First-principles data

1. wurtzite-type Al$_{0.67}$Sc$_{0.33}$N(0001) capacitor with Ti-terminated TiN(111) electrodes at zero bias, 8 cation planes thick, ordered alloy with zigzag chains of the rarer cation, rock-salt TiN strained to fit the film, abrupt single-domain model, polarized from bottom to top, with one added H atom in the layer of cation plane 3 from the bottom, one per 55 Å², neutral cell: PBEsol with a finer k-mesh on r²SCAN+rVV10 geometries (remark: not checked against measurements; the electrode is strained by up to 5.6%) uncorrected formation energy of the extra H referenced to H$_{2}$ at 0 K 1.42 eV
2. parallel-plate capacitor of wurtzite-type Al$_{0.67}$Sc$_{0.33}$N(0001) with both Pt(111) plates grounded, 8 cation planes thick, ordered alloy with zigzag chains of the rarer cation, fcc Pt strained to fit the film, abrupt single-domain model, polarized from bottom to top, with one added H atom in the layer of cation plane 4 from the bottom, one per 55 Å², neutral cell: PBEsol on r²SCAN+rVV10 geometries (remark: not checked against measurements) uncorrected formation energy of the extra H referenced to H$_{2}$ at 0 K 0.44 eV
3. ferroelectric Pca2_1 Hf$_{0.5}$Zr$_{0.5}$O$_{2}$(001) film sandwiched between W(110) electrodes under short-circuit conditions, 8 cation planes thick, ordered alloy, bcc W strained to fit the film, abrupt single-domain model, polarization counted from cubic fluorite, polarized from bottom to top, with one added H atom in the bottom electrode, one per 79 Å², neutral cell: PBEsol with a finer k-mesh on r²SCAN+rVV10 geometries (remark: not checked against measurements) uncorrected formation energy of the extra H referenced to H$_{2}$ at 0 K 0.38 eV
4. a shorted capacitor of polar (Pca21) Hf0.5Zr0.5O2 (001) between Ti-ended TiN(111) electrodes, 8 cation planes thick, ordered alloy, rock-salt TiN strained to fit the film, abrupt single-domain model, polarization counted from cubic fluorite, polarized from bottom to top, with one added H atom between cation planes 7 and 8 from the bottom, one per 79 Å², neutral cell: r²SCAN+rVV10 (remark: not checked against measurements; the film became distorted at an interface) uncorrected formation energy of the extra H referenced to H$_{2}$ at 0 K 0.02 eV, excess Bader electron count due to the defect, summed over the bottom electrode's own atoms -0.03, number of electrons accepted from the defect by the atoms of the top electrode itself, from Bader charge analysis -0.13, Bader charge of the added H -0.52 e